First-principles data

formula & space group & theory & volume [Å³/atom] \\
\hline
BiOsSe & P2$_1$/c, monoclinic & r2SCAN+rVV10 & 21.1 \\